With HSE06 ΔSCF on r2SCAN geometries, we obtain for a Cu_La center in hexagonal lanthanum oxide (space group P-3m1, trigonal) (charge -2, atom: O with 1 Cu at 1.85 Å and 3 La at 2.39 to 2.46 Å, 1.8 Å from the defect) (remark: such values missed their lab check) an O 1s XPS chemical shift vs. the equivalent site in the defect-free crystal of 0.17 eV and an O 1s binding energy minus its site-averaged value in the defect-free lattice of 0.31 eV.
Calculations on C_O-Al_Zr in monoclinic zirconia (space group P21/c, monoclinic) (charge +3, on the O site with 3 Zr at 2.05 to 2.16 Å, atom: O with 1 C at 1.27 Å and 2 Zr at 2.18 to 2.37 Å, 1.3 Å from the defect) with PBEsol ΔSCF on r2SCAN geometries (remark: such values missed their lab check) yield an O 1s XPS chemical shift vs. the equivalent site in the defect-free crystal of 3.24 eV and an O 1s binding energy minus its site-averaged value in the defect-free lattice of 3.01 eV.